HfO2 in Pca21, La on Hf's site next to Ta on Hf's site, charge +1, spin 1/2, about C1 symmetry, nucleus: Ta with 7 O at 1.93 to 2.24 Å, part of the defect, 5.1 Å from the atom with the most spin
functional: DD-PBE0 on HSE06 geometries
remark: transition-metal guests' couplings missed their lab check; a lower, rearranged state exists; the electron may be partly the host's own; the isotropic part lacks core polarization
axial component b of the ¹⁸¹Ta hyperfine tensor (A∥ = A_iso + 2b): 0.14 MHz

HfZrO4 in Pc, Ta on Hf's site, polar orthorhombic phase, Hf and Zr in alternate (001) planes, charge -1, spin 1, about C1 symmetry, nucleus: Ta with 7 O at 2.11 to 2.30 Å, part of the defect and with the most spin
functional: HSE06
remark: transition-metal guests' couplings missed their lab check; the orbital term is left out, and may be large; the isotropic part lacks core polarization; in a test radical the isotropic part was over 25% off the all-electron value
axial component b of the ¹⁸¹Ta hyperfine tensor (A∥ = A_iso + 2b): 15.6 MHz

4H-SiC, tantalum dopant on a silicon site, 4H polytype, charge 0, spin 1/2, on the quasi-cubic site of Si, about C1 symmetry, nucleus: Ta with 5 C at 2.02 to 2.92 Å, part of the defect and with the most spin
functional: PBEsol on HSE06 geometries
remark: transition-metal guests' couplings missed their lab check; not fully relaxed; the orbital term is left out, and may be large; the isotropic part lacks core polarization
axial component b of the ¹⁸¹Ta hyperfine tensor (A∥ = A_iso + 2b): -39.3 MHz

α-Al2O3 in R-3c, tantalum interstitial, charge +2, spin 1/2, about Ci symmetry, nucleus: Ta with 6 O at 2.08 to 2.11 Å and 2 Al at 2.33 Å, part of the defect and with the most spin
functional: PBEsol on HSE06 geometries
remark: transition-metal guests' couplings missed their lab check; this charge is never the stable one; the orbital term is left out, and may be large; the isotropic part lacks core polarization
axial component b of the ¹⁸¹Ta hyperfine tensor (A∥ = A_iso + 2b): -66.8 MHz